Computed values

Task: estimate the PBEsol result for Au<sub>5</sub>CoFe<sub>3</sub>Ni (space group Pm, no. 6) (lattice fixed to that of Fe<sub>3</sub>Pt<sub>5</sub>CoNi).
Answer: N(E) within ~0.2 eV of E<sub>F</sub> 0.919 states/eV per atom, spin polarization near E<sub>F</sub> -70.85 % and highest spin moment of any atom 2.756 μ_B

Q: What does HSE06 give for Co<sub>3</sub>Lu<sub>2</sub>NiSi<sub>4</sub> (space group Ibam, no. 72) (25% unlike-species pairs, Ibam ordering)?
A: The N(E) within ~0.4 eV of E<sub>F</sub> is 0.293 states/eV per atom.

Q: What does r2SCAN give for Fe<sub>2</sub>Pd<sub>7</sub>Pt<sub>3</sub> (space group C2/m, no. 12) (lattice fixed to that of Fe<sub>2</sub>Pt<sub>3</sub>Ni<sub>7</sub>)?
A: The bulk modulus K is 501 GPa.

Task: estimate the HSE12s result for HfSn2S6 (space group C2/m).
Answer: calculated direct band gap 2.046 eV

Task: estimate the PBEsol result for CoTi<sub>8</sub> (space group I4/mmm, no. 139) (P = 12 GPa).
Answer: atomic volume 14 Å3/atom

Task: estimate the PET-OMat-S (machine-learned potential) result for Cu2P2O7 (space group P21/c).
Answer: G<sub>VRH</sub> 42.87 GPa, Hill-averaged Young's modulus 111.2 GPa, isotropic Poisson ratio (VRH) 0.297, polycrystalline longitudinal sound velocity 6.079 km s⁻¹, v<sub>t</sub> (polycrystal) 3.267 km s⁻¹ and θ<sub>D</sub> from elastic constants 483.7 K

Q: What does PBEsol give for Ge<sub>4</sub>HfV<sub>6</sub>Zr (space group Amm2, no. 38) ((001) biaxial strain, ε<sub>∥</sub> = +2.4%, ε<sub>⊥</sub> = 0) (remark: doubtful: the average over energy may be far from the value at the Fermi level itself, and can even change the other way)?
A: The N(E) within ~0.4 eV of E<sub>F</sub> is 0.637 states/eV per atom.

Task: estimate the r2SCAN+D4 result for AsCaIZn (space group R-3m, no. 166).
Answer: reciprocal of the direction-averaged inverse hole effective mass 0.317 m_0